We ran PBE+D3(BJ) on AgH4SbO4 [P2/m] and found that its average Sb-site bond length (6 nearest neighbors) is 2.322 Å.